Simulation summary

Compound & System & Method & Remark & Solute binding energy at the most stable site relative to a substitutional site in bulk MoSi$_{2}$, negative if bound [eV] \\
\hline
Cl substitution for Si at the (103)[010] symmetric tilt GB in C11b-type MoSi$_{2}$ & one solute per 0.99 nm² of boundary area & RPBE & not checked against measurements & -1.22 \\